Calculated properties

formula	space group	case	theory	computed bandgap energy [eV]
Rb2Sc2Bi2S	I4/mmm	-	r²SCAN	0.00
Ca2ScTaO6	P4/mmm	-	r²SCAN	2.37
SrCoGaO6	P312	-	OFR2	0.00
NiAu2	C2/m	under 16 GPa pressure	HSE	0.00